Computed values

Within hybrid DFT (HSE06), a Ga substitutional on Zn (site 2 of 4) in orthorhombic BeZn₄Se₃Te₂ (space group #44) (substitution level 1/12) is found to have a theoretical widest gap near the Fermi level of 1.529 eV and a theoretical gap between filled and empty levels of 0.000 eV.
monoclinic Si₁₅Cl (space group #8) (far configuration) was studied in B3PW91 (remark: doubtful), where its theoretical widest gap near the Fermi level equals 0.873 eV and its theoretical gap between filled and empty levels equals 0.873 eV.